Calculated properties

## B2NP(11-20) surface (P3m1), d_slab = 4.3 Å
HSE06@PBE results
VBM depth below vacuum: 5.91 eV